| Compound | System | Method | Remark | Adsorption energy before reaction (negative if bound) [eV] |
|---|---|---|---|---|
| α-cristobalite SiO2(101) terminated by 4.9 non-geminal single silanol groups per nm² | reaction O-Co(C5H5)* + iPrOH → O-Co(OiPr)* + CpH (co-reactant's ligand exchange; following O-H* + CoCp2 → O-Co(C5H5)* + CpH; the grafted Co is bonded to one O and one OH of the surface), 1.63 nm² slab cell | HSE06-D3(BJ)//r2SCAN+rVV10 | not checked against measurements; the reference surface isn't in its lowest form; the reference surface relaxed to a lower form | -0.98 |